DFT results

1. single-layer MoS<sub>2</sub> with 8.6 adsorbed Cl atoms per nm², 1.40 nm² cell: r²SCAN+rVV10 (remark: a rebuilt layer, which a real surface needn't reach; from a provisional projection; its electronic state is in doubt) mean Cl-Mo ICOHP (added Cl bonded to 1 Mo, with at least one of those over 0.6 Å above it) -5.03 eV, mean Cl-Mo bond order ICOBI (added Cl bonded to 1 Mo, with at least one of those over 0.6 Å above it) 0.99